DFT results

At the r2SCAN level, NdOs2Si2 (space group I4/mmm) (remark: 4f levels left out) shows a calculated band gap with spin-orbit coupling of 0.00 eV.
At the r2SCAN level, D023 HfAl3 (space group I4/mmm) shows a calculated band gap with spin-orbit coupling of 0.00 eV. In experiments on it, the band gap is 0 eV (metallic, no gap).